Computed values

When monoclinic AlGa2In2As5 (Cm, #8) is calculated with PBE, the lattice parameter along the a axis is 7.251 Å, the lattice parameter b is 4.186 Å and the c-axis length is 17.31 Å.
We ran PBE+rVV10L on a 2D sheet of rhombohedral Bi2Te3 (R-3m, #166) (1 monolayer) and found that its ionization potential is 5.43 eV. Experiment gives Bi2Te3 (R-3m) an ionisation energy of 5.3 eV (photoemission threshold).